Simulation summary

When MgTiO3 (ilmenite structure, R-3) is measured, the longitudinal speed of sound is 8.38 km/s (polycrystal).
Task: estimate the r2SCAN result for magnesium titanium trioxide in #12.
Answer: directionally averaged hole effective mass (harmonic mean) 2.499 m0, modulus of rigidity (Hill average) 61.56 GPa, VRH-averaged elastic modulus E 158.9 GPa, Poisson's ratio (Voigt–Reuss–Hill average) 0.291 and longitudinal acoustic velocity (polycrystalline average) 7.748 km/s